DFT results

Within r2SCAN+rVV10, TlAg2AlTe4 [I-4] is found to have a calculated band gap of 0.49 eV. triclinic Y₃Zr(PO₄)₄ [P1] was studied in HSE06, where its calculated band gap equals 2.64 eV. Within GW (G0W0@r2SCAN), trigonal AlGeO₃ [P3̄1m] (start: r²SCAN) is found to have a calculated band gap of 6.24 eV. tetragonal CuInSnSe₄ [I4̄] was studied in HSE06, where its calculated band gap equals 1.26 eV. Measurements on CuInSnSe4 (tetragonal) find a band gap of 0.71 eV. monazite-type CaSO₄ was studied in DD-r2SCANH, where its calculated band gap equals 10.52 eV. orthorhombic Ca₃Hf₂O₇ [Ccce] was studied in HSE06, where its calculated band gap equals 5.58 eV. tetragonal ZnBeTe₂ [P4̄m2] was studied in DD-RSH-CAM with spin-orbit coupling, where its calculated band gap equals 2.57 eV. orthorhombic Ac₄AsTe₃ [Cmmm] was studied in r2SCAN+rVV10, where its calculated band gap equals 0.00 eV.